1. Cu$_2$Pt(NH$_3$)$_2$(CN)$_6$ (P$\bar{3}$m1, No. 164): r2SCAN+rVV10 average Bader volume of Cu 13.6 Å³, average Bader volume of Pt 14.3 Å³, average Bader volume of C 11.4 Å³, average Bader volume of N 19.5 Å³, average Bader volume of H 4.8 Å³
2. Ca$_2$CoIn$_8$ (P4/mmm, No. 123): r²SCAN Co NQCC (absolute value) 2.71 MHz, highest zero-field quadrupole resonance frequency of the Co nuclei 0.582 MHz
3. RbNa3Ga4Se6 (C2/m): r2SCAN+rVV10 occupied Se 4p band centre relative to the VBM -2.37 eV
4. MgMn$_2$(PO$_4$)$_2$F$_2$ (P$\bar{1}$, No. 2): r2SCAN+U Pugh's ductility index (B/G) 1.64, longitudinal wave speed c$_L$ 7.07 km s⁻¹, sound velocity v$_T$ (shear mode) 4.10 km s⁻¹, Debye-averaged speed of sound 4.55 km s⁻¹, Debye temperature θ$_D$ 597 K, glass limit of κ$_{lat}$ 1.7 W/m·K
5. Ni2ZnAl2 (P-3m1): r²SCAN unscreened intraband plasma energy 6.13 eV, smallest eigenvalue of the unscreened plasma frequency tensor 5.42 eV, lowest plasmon energy 16.60 eV, plasmonic quality factor −ε$_1$/ε$_2$ at 633 nm 0.36, opaque-surface solar absorptance α$_{sol}$ 39 %, VLT (10 nm film) 36 %
6. Ta7B4C4 (Immm): r²SCAN density of states at the Fermi level 0.17 per eV per atom
7. AuTeI (P2$_1$/c, No. 14): r2SCAN+rVV10 average Au Bader charge -0.13 e, average Te Bader charge 0.38 e, average I Bader charge -0.26 e
8. ZrMnSb (Pnma, No. 62): r²SCAN mean Mn spin magnetic moment including the spin polarization it induces 3.24 Bohr magnetons